Within r2SCAN meta-GGA, CoS2 [#58] is found to have a density of 4.73 g/cm³, an energy above competing phases of -25 meV/atom, a cohesive energy of 4.00 eV/atom and a states at Fermi level of 0.33 per eV per atom. Experiment gives CoS2 (cattierite, Pa-3) a density of 4.8 g/cm³ (calculated from X-ray cell).
YCrC2 [#194] was studied in r2SCAN meta-GGA, where its density equals 5.71 g/cm³, its energy above competing phases equals 46 meV/atom, its cohesive energy equals 5.98 eV/atom and its states at Fermi level equals 0.38 per eV per atom.
Within r2SCAN meta-GGA, CoPd5Si3 [Amm2] is found to have a density of 8.99 g/cm³, an energy above competing phases of 78 meV/atom, a cohesive energy of 4.90 eV/atom and a states at Fermi level of 0.13 per eV per atom.
Within r²SCAN+U, CaCu3SnTc3O12 [#11] is found to have a density of 6.46 g/cm³ and an energy above competing phases of 15 meV/atom.
Nb3C2Sb [#194] was studied in r2SCAN meta-GGA, where its density equals 8.20 g/cm³, its cohesive energy equals 6.66 eV/atom and its states at Fermi level equals 0.521 per eV per atom.
Within r2SCAN meta-GGA, YRuVO6 [P2/c] is found to have a density of 5.48 g/cm³, an energy above competing phases of 76 meV/atom, a cohesive energy of 6.09 eV/atom and a states at Fermi level of 0.15 per eV per atom.
Ti3MnFe2N [Fd-3m] was studied in DFT (PBEsol), where its density equals 6.62 g/cm³, its energy above competing phases equals 12 meV/atom and its states at Fermi level equals 0.69 per eV per atom.
FeBSe3 [#62] was studied in r²SCAN+rVV10, where its density equals 2.95 g/cm³, its energy above competing phases equals 150 meV/atom and its cohesive energy equals 4.02 eV/atom.
Within r²SCAN+rVV10, GaSnO3(NO) [Pc] is found to have a density of 5.14 g/cm³, an energy above competing phases of 482 meV/atom and a cohesive energy of 4.39 eV/atom.
GeW2O6 [#136] was studied in r2SCAN meta-GGA, where its density equals 9.40 g/cm³, its energy above competing phases equals 100 meV/atom, its cohesive energy equals 6.07 eV/atom and its states at Fermi level equals 0.08 per eV per atom.
AgBi2SbO6 [#60] was studied in r²SCAN+rVV10, where its density equals 8.32 g/cm³, its energy above competing phases equals 5 meV/atom and its cohesive energy equals 4.13 eV/atom.
Within r2SCAN meta-GGA, MgPdCu [#38] is found to have a density of 7.53 g/cm³, an energy above competing phases of 18 meV/atom, a cohesive energy of 3.69 eV/atom and a states at Fermi level of 0.27 per eV per atom.
Mn2Ti3N5 [#123] was studied in r²SCAN+U, where its density equals 5.56 g/cm³, its energy above competing phases equals 14 meV/atom and its states at Fermi level equals 0.34 per eV per atom.
Sn2VO6 [#58] was studied in r²SCAN+U+rVV10, where its density equals 6.31 g/cm³ and its energy above competing phases equals 22 meV/atom.
Within r²SCAN+rVV10, AgBi2GaO5 [#14] is found to have a density of 8.36 g/cm³, an energy above competing phases of 87 meV/atom and a cohesive energy of 4.15 eV/atom.
Within r2SCAN meta-GGA, Co3MoN4 [#31] is found to have a density of 6.04 g/cm³, an energy above competing phases of 127 meV/atom and a cohesive energy of 4.92 eV/atom.